Computed values

tetragonal Sr2TiNbO6 (P4/mmm, No. 123) by PBEsol => DOS near EF (about ±0.4 eV) 0.204 states/eV per atom
rhombohedral ordered Ca0.5Sr0.5F2 (R-3m, No. 166), (11-20) surface plane, 4.0 Å thick by PBEsol => surface energy 0.50 J m⁻²
SrS, (110) film, about 8 Å thick by optB88-vdW => electron affinity (EA) 2.26 eV
rhombohedral PbBrI (R3m, No. 160), nanosheet, 2-layer by HSE06@PBE (remark: doubtful) => electron affinity (EA) 3.61 eV
monoclinic ordered Cd0.25Zn0.75O (Cm, No. 8) by PBE => harmonic mean of the directional hole effective masses 0.319 m_e
monoclinic ordered Si0.5Ge0.5O2 (P21, No. 4) by SevenNet-0 (machine-learned potential) => average volume per atom 16.2 Å3/atom
YbTe, (001)-cut slab, thickness ≈ 12 Å, Zn substituted for the outermost Yb by PBEsol (remark: doubtful) => DOS near EF (about ±0.2 eV) 4.727 states/eV per atom
cubic FeSe2 (Pa-3, No. 205), (001) surface plane, 5.7 Å thick by PBEsol (remark: doubtful) => electron affinity (EA) 4.65 eV